La1 Nb1 Pt2 Ta1 (I-4m2, no. 119) | r2SCAN meta-GGA | formation energy per atom -0.5 eV per atom
cubic TiAl₃ | mBEEF | calculated VBM–CBM gap 0.0 eV [lab value: TiAl3 (phase not stated): band gap 0 eV (metallic, no gap)]
Cu1 Pt5 Zn2 (I4/mmm, no. 139) | HSE06 hybrid DFT (remark: doubtful: it includes the strain energy of another functional's geometry) | formation energy per atom -0.5 eV per atom
H1 In1 O2 (R3m, no. 160) | rSCAN | calculated VBM–CBM gap 2.8 eV [lab value: H1 In1 O2 (phase not stated): band gap 3.7 eV]
Ca2SF2 (P-3m1), +1.5% shear strain between [0001] and [1-100] | r2SCAN meta-GGA (remark: without LO-TO splitting) | highest optical phonon frequency at Γ 332 cm-1
C1 Zr2 (R-3m, no. 166) | DFT-LDA | average volume per atom 16 Å³ per atom
Ba1 Ca2 Pt1 Sr1 (P4/mmm, no. 123) | DFT (PBEsol) | formation energy per atom -0.4 eV per atom
Cd1 Li4 N2 (R-3m, no. 166) | PET-OMAD-S (machine-learned potential) | Hill shear modulus 45.31 GPa | E_VRH 110.8 GPa | elastic stiffness coefficient c11 125.0 GPa | elastic stiffness coefficient c12 25.35 GPa | elastic stiffness coefficient c13 25.31 GPa | elastic stiffness coefficient c33 215.2 GPa